DFT results

| Crystal | Space group | Functional | Remark | Energy relative to the composition-weighted average of Ag2CuAl4 and Ni2CuAl4 in their R3m forms [meV per atom] |
|---|---|---|---|---|
| monoclinic Ni3AgCu2Al8 | Pm | mBEEF | doubtful: it includes the strain energy of another functional's geometry | 17.98 |